HSE06 run on Ca₅Mg₃Si₄ (P4̄3m) finished: formation energy referenced to the Fm3̄m phases of Mg₂Si and Ca₂Si = 5.238 meV atom⁻¹